First-principles data

Q: What does HSE12s give for RaAuTeF in P4/nmm?
A: The calculated smallest direct gap is 1.364 eV and the directionally averaged hole effective mass (harmonic mean) is 0.395 m_0.

Task: estimate the rVV10 result for MgSc2Te4 in R-3m.
Answer: lowest ω_opt(Γ) (< 0 if imaginary) 35.52 cm^-1